Simulation summary

tetragonal Mg2GeSiP4 [I-4, no. 82], at the lattice parameters of Mg2SnSiP4 / MACE-MPA-0 (machine-learned potential) (remark: without LO-TO splitting) / highest zone-center phonon: 349 cm-1
Na2PdS2 [Immm] / PET-OMat-S+D3(BJ) (machine-learned potential) (remark: without LO-TO splitting) / highest zone-center phonon: 332 cm-1